Computed values

PBE predicts that a freestanding sheet of PtSSe has an ionization potential of 5.86 eV.